At the r2SCAN+rVV10 on rescaled r2SCAN geometries level, S at a vacancy trap on the N sublattice of Ta2N (space group P-31m, #162) (minimum-energy site among the crystallographically distinct N positions) (remark: not checked against measurements; the lowest interstitial has a host atom off its site, which may take a high barrier to reach; in the undisturbed crystal it would dissolve less, bind to vacancies more strongly and perhaps move faster) shows a common logarithm of the vacancy content per matrix atom that puts half of the S in S–vacancy complexes at 100 °C of -36.3, a common logarithm of the vacancy content per matrix atom that puts half of the S in S–vacancy complexes at 400 °C of -20.2 and a common logarithm of the vacancy content per matrix atom that puts half of the S in S–vacancy complexes at 800 °C of -12.7.